DFT results

With PBEsol on r2SCAN+rVV10 geometries, we obtain for rocksalt MgO with 1 Al_Mg and 1 N_O per 16 f.u. (minimum-energy configuration among those sampled, fully optimized, I4mm symmetry, a ≤ b ≤ c in pseudocubic notation) (remark: not checked against measurements) an average BEC of Mg along a of 1.96 e, a mean Born charge of magnesium in the b direction of 1.97 e, a Born effective charge along c averaged over all Mg ions of 1.97 e, an average BEC of Al along a of 2.97 e, a mean Born charge of aluminum in the b direction of 2.80 e and a Born effective charge along c averaged over all Al ions of 2.80 e.